{"compound": "Sr3YZn4(110) surface", "space_group": "P4/mmm, no. 123", "system": "d_slab = 7.9 Å", "method": "PBEsol", "remark": "doubtful", "DOS within ~0.2 eV of EF [states/eV per atom]": 1.022}
{"compound": "ScNi2P2(100) surface", "space_group": "I4/mmm, no. 139", "system": "d_slab = 3.7 Å", "method": "vdW-DF", "remark": "doubtful: it includes the strain energy of another functional's geometry", "specific surface energy [J m-2]": 1.53}
{"compound": "Ca2Rh3As", "space_group": "R-3m, no. 166", "system": "neutral H_{i}, relative to the pure elements, supercell of 24 atoms", "method": "HSE06", "remark": "doubtful: it includes the strain energy of another functional's geometry", "defect formation enthalpy ΔHf [eV]": -0.24}
{"compound": "B3Si", "space_group": "Imma", "system": "Fe substituting for Si (site 1 of 2), 1 in 8", "method": "PBEsol", "M_tot per cell [μB]": 2, "maximum local spin moment [μB]": 1.981}
{"compound": "ZrPd5In4(101) surface", "space_group": "P4/mmm, no. 123", "system": "d_slab = 9.8 Å", "method": "HSE06", "work function φ [eV]": 4.46}
{"compound": "Cd4Hg3Te7", "space_group": "R3m, no. 160", "method": "HISS", "calculated largest spacing between adjacent energy levels near the Fermi level [eV]": 0.890, "calculated occupied-unoccupied gap [eV]": 0.890}
{"compound": "Mo3CoNi2Si3(100) surface", "space_group": "Imm2, no. 44", "system": "d_slab = 3.7 Å", "method": "HSE06", "work function φ [eV]": 4.49}
{"compound": "Ni8InAu3Zn4", "space_group": "Immm, no. 71", "method": "r2SCAN", "avg. distance from In to its 12 NNs [Å]": 2.649}
{"compound": "PbSnSe2", "space_group": "R3m, no. 160", "method": "r²SCAN+rVV10", "mean atomic volume [Å3/atom]": 28.8}
{"compound": "CdHg2Te3", "space_group": "I-4m2", "system": "(100) surface, 6.9 Å film", "method": "r2SCAN", "electron affinity [eV]": 4.00}
{"compound": "RuPd7", "space_group": "Fm-3m, no. 225", "system": "Mn_{Ru}, 1/4 substitution", "method": "r2SCAN", "DOS within ~0.4 eV of EF [states/eV per atom]": 1.491, "spin polarisation in the vicinity of the Fermi level [%]": -5.83, "maximum local spin moment [μB]": 4.192}
{"compound": "CaZn2AlSn", "space_group": "F222", "method": "r2SCAN", "remark": "doubtful", "DOS within ~0.4 eV of EF [states/eV per atom]": 0.240, "formation energy referenced to the I4/mmm phases of CaZn2Al2 and CaZn2Sn2 [meV/atom]": 2.037}
{"compound": "RhNi3Si2", "space_group": "Pmc21", "system": "(010) surface, 6.9 Å film", "method": "r2SCAN", "work function φ [eV]": 4.67}
{"compound": "Si11C", "space_group": "P-4m2, no. 115", "system": "neutral C_{i}, calculated in a cell of 48 atoms", "method": "rev-vdW-DF2", "DOS within ~0.4 eV of EF [states/eV per atom]": 0.127}
{"compound": "Sc6PdSi2(10-10) surface", "space_group": "P-62m, no. 189", "system": "d_slab = 18.9 Å", "method": "r2SCAN", "work function φ [eV]": 2.86}
{"compound": "SrMnTeO6(11-20) surface", "space_group": "P312, no. 149", "system": "d_slab = 10.2 Å", "method": "HSE12", "VBM depth below vacuum [eV]": 7.92}